First-principles data

According to r²SCAN molecular dynamics, the recoil ejection of MoCl3 from the surface of 1L MoS₂ + 2.9 Cl nm⁻² (1.534 eV recoil of MoCl₃ as a whole along the outward surface normal, 2 Mo-S bonds to the surface, Mo 2.06 Å below the highest atom, 1.40 nm² cell, 0 K, single trajectory, departing fragment = kicked atoms plus any ligands still attached, minus any atoms that broke away) has a height gained by the departing fragment at t = 45.73 fs of 0.51 Å, a height gained by the departing fragment at t = 117.92 fs of 1.02 Å and a height gained by the departing fragment at t = 245.32 fs of 1.50 Å.